Simulation summary

We ran r2SCAN meta-GGA on HgSr₂F₆ [P6̄2m] and found that its volume is 13.9 Å³ per atom.
We ran r2SCAN+rVV10 on TlRbBr₂ [R3̄m] and found that its bulk modulus K is 19 GPa.
When elpasolite ScKCs₂Cl₆ is calculated with r2SCAN meta-GGA, the net magnetization is 0.00 μB per atom.
We ran DFT (PBE) on Al₄NiHf [Cmcm] and found that its density ρ is 5.97 g/cm³, its energy above the lowest-energy combination of other phases is 82 meV/atom, its E_coh per atom is 4.56 eV atom⁻¹ and its DOS at EF is 0.32 per eV per atom.